First-principles data

wurtzite GaN (space group P63mc), vacancy of N next to interstitial H, charge +2, atom: N with 4 Ga at 1.88 to 2.00 Å, 3.2 Å from the defect by r2SCAN meta-GGA (remark: the H fills the vacancy) => ground-state Bader charge of N -1.60 e, Δq_Bader(N) relative to the pristine bulk 0.01 e
amorphous In-Ga-Zn oxide (In:Ga:Zn = 1:1:4), O atom (of a hydroxyl; neighbours Zn at 1.93 Å (which has 4 O), In at 2.22 Å (7 O); H at 0.965 Å; 0.97 Å from the defect) at interstitial H (charge -1; as a hydroxyl; nearest metals Zn at 2.5 Å, In at 2.6 Å, Zn at 2.9 Å, In at 2.9 Å and Zn at 3.4 Å) by r²SCAN ΔSCF (remark: a learned potential made the glass; metals trap two of the electrons, and in HSE06 such forms are almost never as stable as charge +1; includes a lasting rearrangement of the glass; without the cell's charged background, about 0.2 eV higher per unit of positive charge) => O 1s XPS binding energy shift vs. the mean over O atoms in the defect-free film 1.22 eV
clean cation-polar (A) InP(111)-2×2 surface, reaction H2O(g) → OH* + H* (dissociative adsorption; OH goes to the In atom and H to the P atom) at two bonded surface atoms (bare In and bare P), 1.80 nm² simulation cell by HSE06-D3(BJ)//r²SCAN+rVV10 (remark: not checked against measurements) => adsorption energy before reaction (negative if bound) -0.49 eV, energy change on going from the separated reactants to the product -0.25 eV
splitting of the Si–Si bond of the Si model cluster Si(OH)3-Si(OH)3 on reaction with the OH⁻ anion under aqueous conditions, 3 additional explicit water molecules, 1 M etchant, associative mechanism by ωB97M-V/SMD//B3LYP-D4 (remark: this method missed its lab check) => relative Gibbs energy of the pre-reactive complex (25 °C, separated reactants as zero) -19.6 kJ/mol, Gibbs free energy change at 25 °C from the separated reactants to transition state 1 (Si-O bond-forming step) 18.0 kJ/mol, ΔG of the first intermediate (adduct) vs. separated reactants at 25 °C 1.1 kJ/mol, free energy of the second transition state (Si–Si bond breaking) with respect to the isolated reactants at 25 °C 27.5 kJ/mol, ΔG(IM2) relative to isolated reactants (bond cleaved, new group on central atom, T = 25 °C) -14.6 kJ/mol, ΔG‡ of TS3 (step with 2 H transfers) with respect to the separated reactants at 25 °C -2.3 kJ/mol
amorphous multicomponent oxide with In, Ga and Zn cations in a mole ratio of 1:1:2, Zn atom (bonded to 4 O; to 5 O without the defect; 2.43 Å from the defect) at an O vacancy (charge +2; the missing O was bonded to 1 Ga and 3 Zn; nearest metals Zn at 1.7 Å, Zn at 2.4 Å, Ga at 2.4 Å, Zn at 3.0 Å and Ga at 3.3 Å) by r2SCAN meta-GGA (remark: such values missed their lab check; a learned potential made the glass; includes a lasting rearrangement of the glass) => C_Q (e²qQ/h) of ⁶⁷Zn -21.0 MHz, electric-field-gradient (EFG) asymmetry η 0.70
OsSi (space group Pm-3m), free-standing 3.09 nm thick (100) film, 21 atomic layers, both faces Si-terminated by PBEsol on rescaled r²SCAN geometries (remark: this method missed its lab check on elements' work functions) => work function 5.27 eV
single W adatom on the Cu(111) surface alloy with 25 at.% Ru in the outermost layer by RPBE (remark: the same calculation in r2SCAN+rVV10 missed its lab check on metal adatoms; the adatom is metastable, as it's lower once it enters or rearranges the surface; the slab's magnetism may be an artefact; the added element's arrangement is assumed) => adatom adsorption energy, E_ads = E(slab+atom) − E(slab) − E(atom) -4.671 eV
gas-phase dissociative ionization e⁻ + MoO2(OiPr) → MoO2⁺ + OiPr + 2 e⁻ by CCSD(T)//ωB97X-D3(BJ) (remark: not checked against measurements; some of this molecule's thresholds have a large triples correction) => thermochemical reaction threshold ΔE(0 K) 13.18 eV
amorphous Ga-Zn oxide (Ga:Zn = 1:5), Zn atom (bonded to 4 O at 1.94 to 1.97 Å), defect-free, quenched sample 7 by r²SCAN with semicore states (remark: such values missed their lab check; a learned potential made the glass) => C_Q (e²qQ/h) of ⁶⁷Zn -10.4 MHz
OH-terminated α-Al2O3(0001) with 15.3 bridging OH nm⁻², band of the rock of CH2 bonded to C and Si (mixed with the rock of CH3 bonded to C; rock of CH2 bonded to two C; the higher in wavenumber of 2 such; one mode per cell) at the reacting site after the step O-H* + Si(nPr)Cl3 → O-Si(nPr)Cl2* + HCl, slab model with a cell area of 1.4 nm² by DFT (PBEsol) (remark: not checked against measurements; the product may have lower forms; rough, from few k-points) => IIR per cell (in-plane, x + y) 25 km/mol
Pd2Al3 (space group No. 164), D5₁₃ structure, (10-11)[-12-10] shear, all other stress components relaxed by r2SCAN meta-GGA (remark: the indices depend on the axes' setting, which may be turned 180° about c from the usual one) => τ_true(γ = 21%) 13.2 GPa
tellurium-doped Si3Ge (P-4m2) containing 3.8×10²⁰ cm⁻³ of substitutional Te_Si (1.04% of that sublattice), ordered alloy, periodic neutral dopants, site beside 2 Si and 2 Ge, undoped r2SCAN lattice, site symmetry mm2, no SOC by r2SCAN meta-GGA (remark: the same calculation in HSE06 missed its lab check; another form is close in energy, and other methods may prefer it) => calculated Eg(doped) − Eg(undoped), taken between host-like band edges -0.016 eV